Simulation summary

At the DFT-r2SCAN level, calcite calcium carbonate shows a formation energy from the elements of -2.43 eV atom⁻¹. Experimentally, it has a formation enthalpy of -1207 kJ/mol (trigonal).